Calculated properties

B on C's site with added H near the interface of SiO2 on the polar faces of 4H-SiC (6.4 Å into the 4H-SiC from interface 1, the Si face, (0001), of 4H-SiC against SiO2) was studied in DFT (r2SCAN) (remark: one site in one model; shallow levels aren't counted; the passivant doesn't stay bonded at the defect), where its equilibrium charge state for EF = E_VBM of 4H-SiC equals 0.00 e and its q(EF = EC), 4H-SiC equals -2 e.